SrHN [I4mm]; PET-OMAD-S+D3(BJ) (machine-learned potential); enthalpy of formation: -0.9 eV atom⁻¹
tetragonal ordered Sc$_{0.875}$Ga$_{0.125}$N [P4/mmm]; DFT (PBEsol); lowest q = 0 optical phonon frequency ν$_{opt}$ (minus sign if imaginary): -44.72 cm-1